NiSrSi(110) surface (P2₁3), 8.8 Å thick film
functional: DFT-r2SCAN
work function Φ: 2.4 eV

PdCoTiZr, (110) film, thickness t ≈ 8 Å (ordered-cell indices), Ir substitution at the outermost Co sites
functional: SCAN+rVV10
work function Φ: 4.2 eV

Mo₂TaTi(010) surface (Cmcm), 8.9 Å thick film
functional: HSE03
work function Φ: 4.7 eV

MoTiSe₄, As-on-Se substitution (next to 1 Mo and 2 Ti) in a sheet, x_As = 6.25%
functional: DFT-PBEsol
work function Φ: 5.4 eV

TaPdTe2 (P21/c), sheet, 1 layer
functional: rVV10
work function Φ: 4.5 eV

LaCa₄Se₅(110) surface (I4/mmm), 8.9 Å thick film
functional: HISS
work function Φ: 2.2 eV

MnWTa₂(110) surface (Fm3̄m), 4.4 Å thick film
functional: HISS
work function Φ: 4.6 eV

RuI₃, Pt-on-Ru substitution in a sheet, 1 of 8 replaced
functional: mBEEF
work function Φ: 5.7 eV

PtCa₂P(010) surface (Amm2), 8.6 Å thick film
functional: HISS
work function Φ: 2.9 eV

YScSi (I4/mmm), (001) surface, 7.6 Å film
functional: DFT-r2SCAN
work function Φ: 2.6 eV

NiTiP(001) surface (Pnma), 10.3 Å thick film
functional: DFT-r2SCAN
work function Φ: 3.7 eV

CuCo₂Ti₃(101̄0) surface (P3̄m1), 10.9 Å thick film
functional: DFT-PBEsol
work function Φ: 3.9 eV